DFT results

crystal & symmetry & theory & incompressibility [GPa] & lab value \\
\hline
Y3AuO & Cmcm & r2SCAN & 90 & - \\
ZnIn$_3$S$_4$ & R$\bar{3}$m & r2SCAN & 30 & - \\
CuPdO$_3$ & C2/m & r²SCAN+U & 189 & - \\
LiRh$_2$Ga$_3$ & P$\bar{3}$m1 & PBEsol & 152 & - \\
LuZr$_2$Ti$_3$CuTe$_2$ & Amm2 & r²SCAN+rVV10 & 91 & - \\
CuCdAl$_3$Sb$_2$Te$_3$ & Imm2 & r²SCAN+rVV10 & 53 & - \\
ordered inverse spinel magnesium indate & P4$_1$22 & r2SCAN & 155 & - \\
InSiTe$_3$ & R$\bar{3}$ & r²SCAN+rVV10 & 27 & - \\
hexagonal barium metatitanate & - & r2SCAN & 156 & BaTiO3 (tetragonal, P4mm): bulk modulus = 177 GPa (293 K, polycrystal average from single-crystal data) \\
2H-gallium(III) antimonide & - & r2SCAN & 53 & GaSb (F-43m): bulk modulus = 56 GPa (polycrystal, 298 K) \\
Mo$_7$N$_8$ & P2/m & r2SCAN & 310 & - \\
CaYZnGaAs2O2 & R3m & r²SCAN+rVV10 & 70 & - \\
Ni₂PdPtO₆ (nickel palladium platinum oxide) & R3, rhombohedral & r²SCAN+U & 201 & - \\
Ca$_3$Ti$_4$N$_7$ & C2/m & r2SCAN & 140 & - \\
HgAlSbTe & R3m & r2SCAN & 47 & - \\
Zn3BeSi2O8 & R3 & r2SCAN & 146 & - \\
AlSiS & R$\bar{3}$m & r²SCAN+D4 & 41 & - \\
SrCu10O6 & C2 & r²SCAN+U & 70 & - \\
ordered K$_{1.5}$Na$_{0.5}$NiO$_2$ & C2/m & r²SCAN+U & 36 & - \\
KHgSbTe$_3$ & Pmn2$_1$ & r2SCAN & 12 & - \\
NaPdAl4As2 & R-3m & PBEsol & 56 & - \\
Ba$_2$CuO$_3$ & C2/m & r²SCAN+U & 81 & - \\
Na4Zn3V3O12Cl & P63 & r2SCAN & 43 & - \\
WMoIrB$_2$ & Imm2 & r²SCAN+rVV10 & 348 & - \\